Calculated properties

(11-20) face of 4H-SiC, initially bare, after uptake of 7.5 F per square nanometre, removal of one surface atom as CF4(g), 1.07 nm² cell by rev-vdW-DF2//r²SCAN+rVV10 (remark: not checked against measurements; an upper bound) → E_removal (easiest site found, any ligands from the surface) 8.26 eV
HF/fluorinated Y2O3(111) (bixbyite, 1.0 HF per nm² adsorbed on a surface with 3.1 bridging F per nm²), removal of one surface atom as YF3(g), 1.94 nm² cell by RPBE//r²SCAN+rVV10 (remark: not checked against measurements; an upper bound) → E_removal (easiest site found, any ligands from the surface) 5.64 eV
initially bare Ru(0001), after adsorbing 5.3 I per nm², removal of one surface atom as RuI4(g), 0.76 nm² cell by rev-vdW-DF2//r²SCAN+rVV10 (remark: not checked against measurements; an upper bound) → E_removal (easiest site found, any ligands from the surface) 11.79 eV
initially bare Au(111), after adsorbing 6.9 F per nm², removal of one surface atom as AuF(g), 0.87 nm² cell by rev-vdW-DF2//r²SCAN+rVV10 (remark: not checked against measurements; a rebuilt layer, which a real surface needn't reach; an upper bound) → E_removal (easiest site found, any ligands from the surface) 2.93 eV